FeCo5 (Cmmm), (010) surface, 21.0 Å film by HSE06 hybrid DFT (remark: doubtful: it includes the strain energy of another functional's geometry) → surface energy per unit area 1.88 J/m^2
CoPt (P4/nmm, tetragonal), (001) surface, 7.2 Å film by r2SCAN meta-GGA → surface energy per unit area 1.85 J/m^2
AgPSr (P6_3/mmc, hexagonal), (11-20) surface, 4.4 Å film by DFT-LDA (remark: doubtful: it includes the strain energy of another functional's geometry) → surface energy per unit area 1.08 J/m^2
Hf4Rh3Ru (I4/mmm, tetragonal), (100) surface, 6.8 Å film by DFT-LDA (remark: doubtful: it includes the strain energy of another functional's geometry) → surface energy per unit area 2.24 J/m^2